Computed values

We ran PBEsol on tetragonal La$_{4}$Al$_{3}$O$_{10}$(114) [I4/mmm, tetragonal] and found that its specific surface energy is 1.3 J/m².

We ran r2SCAN on orthorhombic TiCu$_{3}$Zn(100) [Cmcm, orthorhombic] and found that its specific surface energy is 1.8 J/m².

We ran r2SCAN on tetragonal Li$_{4}$OsO$_{5}$(110) [I4/m, tetragonal] and found that its specific surface energy is 0.5 J/m².

When the (10-14) surface of B6As [R-3m] is calculated with r2SCAN (remark: may be polar), the specific surface energy is 2.8 J/m².

We ran r2SCAN+U on the (001) surface of CaCu2O4 [I41/a] and found that its specific surface energy is 1.4 J/m².

We ran r2SCAN on rhombohedral Sc$_{2}$SiS(10$\bar{1}$4) [R$\bar{3}$m, rhombohedral] and found that its specific surface energy is 0.8 J/m².

We ran r2SCAN+rVV10 on monoclinic Ag$_{2}$CdSnSeS$_{3}$(001) [Cm, monoclinic] and found that its specific surface energy is 0.4 J/m².

When rhombohedral Ho$_{2}$Tm$_{2}$Ir$_{3}$(0001) [R$\bar{3}$m, rhombohedral] is calculated with r2SCAN, the specific surface energy is 0.9 J/m².

We ran r2SCAN on the (010) surface of Tm2CdPb3 [Cmmm] and found that its specific surface energy is 0.7 J/m².

We ran r2SCAN on orthorhombic Sc$_{2}$Ni$_{2}$Zn(112) [Immm, orthorhombic] (NM calculation) and found that its specific surface energy is 1.5 J/m².

We ran r2SCAN on the (012) surface of FeCoB2 [P21/m] and found that its specific surface energy is 2.1 J/m².

We ran r2SCAN+rVV10 on orthorhombic HgGa$_{4}$As$_{4}$Se(152) [Imm2, orthorhombic] and found that its specific surface energy is 0.7 J/m².

When monoclinic Sn$_{2}$P$_{2}$Se$_{6}$(10$\bar{2}$) [Pc, monoclinic] is calculated with r2SCAN+rVV10, the specific surface energy is 0.3 J/m².

We ran r2SCAN on the (31-1) surface of Ti2W2C3 [C2/m] and found that its specific surface energy is 2.0 J/m².

We ran r2SCAN on the (20-21) surface of ErPdIn [P-62m] and found that its specific surface energy is 1.2 J/m².

We ran r2SCAN+rVV10 on monoclinic ThTa$_{2}$O$_{7}$(40$\bar{1}$) [C2/m, monoclinic] and found that its specific surface energy is 1.2 J/m².

We ran r2SCAN on rhombohedral Zn$_{4}$SeS$_{3}$(11$\bar{2}$3) [R3m, rhombohedral] and found that its specific surface energy is 0.7 J/m².

When orthorhombic Ba$_{3}$IrO$_{5}$(110) [Immm, orthorhombic] is calculated with r2SCAN, the specific surface energy is 0.8 J/m².

We ran r2SCAN on tetragonal K$_{4}$TeO$_{5}$(110) [I4, tetragonal] and found that its specific surface energy is 0.4 J/m².

When rhombohedral W$_{6}$Mo(10$\bar{1}$1) [R$\bar{3}$, rhombohedral] is calculated with r2SCAN, the specific surface energy is 3.8 J/m².

We ran r2SCAN on the (021) surface of MnFeSi2 [P21] and found that its specific surface energy is 1.9 J/m².

When the (40-1) surface of alpha-As2Te3 [C2/m] is calculated with r2SCAN+D4, the specific surface energy is 0.2 J/m².

We ran r2SCAN on the (103) surface of Sc2IrGa [P4/mmm] and found that its specific surface energy is 1.4 J/m².

When the (04-1) surface of Bi3InTa4O16 [P1] is calculated with r2SCAN, the specific surface energy is 1.0 J/m².

When the (001) surface of Mo5Cr11 [Pm] (no spin) is calculated with LDA, the specific surface energy is 3.7 J/m².

We ran r2SCAN on the (10-12) surface of Nb5N6 [P63/mcm] and found that its specific surface energy is 2.0 J/m².

When orthorhombic Pr$_{3}$Sn$_{5}$(001) [Cmcm, orthorhombic] is calculated with r2SCAN, the specific surface energy is 0.7 J/m².

We ran r2SCAN on cubic Rh$_{4}$SnSb$_{12}$(100) [Im$\bar{3}$, cubic] and found that its specific surface energy is 0.6 J/m².

We ran r2SCAN on the (0001) surface of Ba4Ta2O9 [P-3c1] and found that its specific surface energy is 0.2 J/m².

We ran r2SCAN+rVV10 on cubic Tl$_{3}$TaSe$_{4}$(110) [I$\bar{4}$3m, cubic] and found that its specific surface energy is 0.3 J/m².

We ran r2SCAN+rVV10 on tetragonal Hf$_{3}$Te$_{2}$(001) [I4/mmm, tetragonal] and found that its specific surface energy is 0.2 J/m².

When rhombohedral La$_{3}$TbO$_{6}$(0001) [R$\bar{3}$, rhombohedral] is calculated with r2SCAN, the specific surface energy is 1.0 J/m².